DFT results

We ran ωB97X-D3(BJ) on gas-phase ligand exchange between BHBr2 and SiH4 to form BH2Br and SiH3Br and found that its B–Br bond distance (reacting bond, first reactant) is 1.89 Å, its B–Br Mayer bond order in the first reactant (reacting bond) is 1.34, its q_Hirshfeld(B) in the first reactant is 0.12 e, its internuclear distance of the reacting Si–H bond in the second reactant is 1.48 Å, its Si–H Mayer bond order in the second reactant (reacting bond) is 0.96 and its Hirshfeld charge at the Si center of the second reactant is 0.29 e.
We ran ωB97X-D3(BJ) on gas-phase ligand exchange between BBr3 and GeH4 to form BHBr2 and GeH3Br and found that its B–Br bond distance (reacting bond, first reactant) is 1.89 Å, its B–Br Mayer bond order in the first reactant (reacting bond) is 1.38, its q_Hirshfeld(B) in the first reactant is 0.09 e, its internuclear distance of the reacting Ge–H bond in the second reactant is 1.53 Å, its Ge–H Mayer bond order in the second reactant (reacting bond) is 0.96 and its Hirshfeld charge at the Ge center of the second reactant is 0.24 e.